First-principles data

1. Ta3Co4Zn (R-3m, rhombohedral): DFT (r2SCAN) bulk modulus K 212 GPa
2. CaHf2N3 (Fddd, orthorhombic), (1 0 2) slab: DFT (r2SCAN) E_vac − E_F 1.8 eV